Simulation summary

rhombohedral MnCN2 (R-3m, #166) / r2SCAN / electric field gradient (EFG) V_zz at manganese nuclei 1.85 ×10²¹ V/m² / Mn-site field-gradient asymmetry parameter 0.00 / size of the Mn NMR quadrupolar coupling C_Q 14.8 MHz / highest NQR transition frequency for Mn 4.43 MHz / electric field gradient (EFG) V_zz at carbon nuclei -3.91 ×10²¹ V/m² / C-site field-gradient asymmetry parameter 0.00
tetragonal SrAl2 (P4/nmm, #129) / r2SCAN / electric field gradient (EFG) V_zz at strontium nuclei 0.37 ×10²¹ V/m² / Sr-site field-gradient asymmetry parameter 0.00 / size of the Sr NMR quadrupolar coupling C_Q 2.73 MHz / highest NQR transition frequency for Sr 0.455 MHz